DFT results

- MgAgAs-type ScAuSn (3 1 1) surface, a half-occupied layer of Au termination above Sn: r²SCAN vacuum work function 4.26 eV